Al4ZrSiO10 in Amm2 by HSE06 (remark: doubtful: the cell and its end members may not have kept one structure) => Al<sub>2</sub>SiO<sub>5</sub>–Al<sub>2</sub>ZrO<sub>5</sub> mixing energy (Cmcm endmembers as reference) 23.44 meV/atom